First-principles data

formula  symmetry  case  functional  result  observed
cubic gallium nitride  -  (110) face, 9.7 Å film  PW91  valence band maximum below the vacuum level 5.85 eV  GaN (P63mc): ionisation energy 7.5 eV (p-type; sum of electron affinity and band gap)
Al2InBP4  P3m1, No. 156  (11-20) face, 9.4 Å film  PBEsol  conduction band minimum below the vacuum level 4.14 eV  -
ordered Cd0.5Hg0.5Te  Pmc21, No. 26  (110) face, 11.9 Å film  r²SCAN  average nearest-neighbor distance ⟨d_NN⟩ 2.792 Å; slab thickness between the outermost nuclei 9.912 Å; minimum atomic pair distance r_min 2.718 Å  -
intermetallic La2Sn  P63/mmc, No. 194  (10-10) face, 19.7 Å film  PBE  average nearest-neighbor distance ⟨d_NN⟩ 3.185 Å; slab thickness between the outermost nuclei 17.82 Å; minimum atomic pair distance r_min 3.104 Å  -